tetragonal Pd8Te (I4/mmm), -2% uniaxial strain along [001] by DFT-HSE06 -> volume 15.4 Å³/atom